Crystal & Symmetry & Case & Method & Result & experiment \\
\hline
BaSrZr2O6 & Cmcm & - & r2SCAN & volume per atom 14.4 A^3/atom & - \\
chromium tantalate & Cmmm, no. 65 & - & PBE & net magnetization 0.00 μB per atom & - \\
FeLiF3 & P1, no. 1 & - & r2SCAN & volumetric mass density 3.74 g/cm^3; energy relative to competing phases 62 meV atom⁻¹; cohesive energy per atom 4.43 eV per atom & - \\
CuLiS & P4/nmm, no. 129 & - & r2SCAN & volumetric mass density 3.95 g/cm^3; cohesive energy per atom 3.62 eV per atom & - \\
YRb3Cl6 & Fm-3m, no. 225 & - & r2SCAN+rVV10 & volume per atom 35.8 A^3/atom & - \\
GaZnAsTe & Pmn21, no. 31 & - & r2SCAN+rVV10 & calculated VBM–CBM gap 1.08 eV & - \\
CrMgP2O7 & P-1, no. 2 & - & r2SCAN+U & net magnetization 0.00 μB per atom & - \\
BiSr2H & P4/nmm, no. 129 & - & r2SCAN+rVV10 & net magnetization 0.00 μB per atom & - \\
Hg2NiWO6 & R3 & - & r2SCAN & formation energy per atom -1.17 eV per atom & - \\
BaMnTe2O6 & R-3, no. 148 & start: r²SCAN & spin-polarised G₀W₀@r2SCAN & energy of the lowest unoccupied d state above the CBM (G0W0 from r2SCAN) 1.50 eV & - \\
Mn2CdCl6 & P-31m, no. 162 & - & r2SCAN+rVV10 & volumetric mass density 3.45 g/cm^3; energy relative to competing phases 5 meV atom⁻¹; cohesive energy per atom 3.38 eV per atom & - \\
AgF2 & Cmce & - & a study of an altermagnet's splitting in HSE06 (with r2SCAN+rVV10's k-mesh correction) & mean AM spin splitting at the HSE06 level 0.055 eV & - \\
Li3Ni2Fe3O8 & Immm & - & r2SCAN+U & formation energy per atom -1.74 eV per atom & - \\
PtMnAs & Pmmn, no. 59 & - & r2SCAN & calculated VBM–CBM gap 0.00 eV & - \\
FeSb2O6 & P42/mnm, no. 136 & - & r2SCAN+U & volume per atom 11.5 A^3/atom & - \\
LaRb3I2Br4 & R-3m, no. 166 & - & HSEsol & volume per atom 41.6 A^3/atom & - \\
W2NiLi2O8 & P-1, no. 2 & - & PBE & formation energy per atom -1.99 eV per atom & - \\
VLiSiO4 & Cmcm, no. 63 & - & r2SCAN+U & volumetric mass density 3.66 g/cm^3; energy relative to competing phases 7 meV atom⁻¹ & - \\
MoZnCl4 & C2/m, no. 12 & - & r2SCAN+U+rVV10 & highest magnetic moment on any atom 2.55 μB; saturation magnetization 0.00 T; energy of the lowest non-ferromagnetic order relative to the ferromagnetic state -520 meV per magnetic atom & - \\
Sr2YTaO6 & I4/m & - & PBE & volumetric mass density 6.23 g/cm^3; energy relative to competing phases 17 meV atom⁻¹; cohesive energy per atom 6.59 eV per atom & - \\
AlV4 & I4/mmm, no. 139 & - & r2SCAN & highest magnetic moment on any atom 1.59 μB; saturation magnetization 0.00 T; magnitude of the spin polarisation P at the Fermi energy 0.0 %; energy of the lowest non-ferromagnetic order relative to the ferromagnetic state -88 meV per magnetic atom & - \\
Hg3AsO4Br & P213, no. 198 & - & HSE06 & calculated lowest direct bandgap 3.08 eV & - \\
hexavanadium tridecaoxide & Cm, no. 8 & - & r2SCAN & formation energy per atom -2.55 eV per atom & V6O13 (C2/m): formation enthalpy = -1062 kcal/mol (298 K) \\
TbNaO2 & C2, no. 5 & - & r2SCAN & volume per atom 13.6 A^3/atom & - \\